1. Sc-Nb-Mo-Ga compound ScNbMoGa (Cmm2): PBEsol (remark: doubtful: it relaxed to a cell whose proportions differ from the given one's by over 8%) mean atomic volume 17.1 A^3/atom
2. SrCa2As2 (P-3m1), -1.2% biaxial strain in the (0001) plane: PBEsol+D3(BJ) average ε∞ 7.391, directionally averaged long-wavelength refractive index 2.719, double refraction (ne − no) 0.093
3. Mg2Sc6NO (Fm-3m): PBEsol bulk modulus 93 GPa
4. BaSnSb2O8 (P-3m1): PBEsol+D3(BJ) mean atomic volume 17.3 A^3/atom